At the r2SCAN meta-GGA level, Hg1 O42 P12 Tl23 [P1] shows a net magnetic moment of 0.00 μB/atom.